Computed values

formula; system; theory; remark; lower bound of log10 of the TiN(100)-to-Si3N4 uptake-rate ratio at 150 °C; lower bound of log10 of the TiN(100)-to-Si3N4 uptake-rate ratio at 250 °C; lower bound of log10 of the TiN(100)-to-Si3N4 uptake-rate ratio at 350 °C; upper estimate of the log10 relative uptake rate, TiN (100) versus Si3N4, at 150 °C; upper estimate of the log10 relative uptake rate, TiN (100) versus Si3N4, at 250 °C; upper estimate of the log10 relative uptake rate, TiN (100) versus Si3N4, at 350 °C
bare TiN(100) versus amorphous Si3N4 with 4.3 NH2 and 4.3 NH per nm²; "initial uptake of tricarbonyl(2,3-dimethylbutadiene)ruthenium after the inhibitor ethanol (100 Pa; a full layer wherever it stays), precursor at 10 Pa"; transition-state theory on r2SCAN+rVV10 (no better than guessing on published processes); "this method missed its lab check on sticking probabilities; first steps on ideal surfaces, not a film's selectivity; one patch of a glass that a learned potential made; the limits are for a further step that takes 1 s or no time; the slab has a lower form; this approach missed its lab check on selectivity; uptake on Si3N4 is rough; uptake on TiN(100) is rough"; -13.9; -14.3; -14.6; -8.8; -7.5; -6.7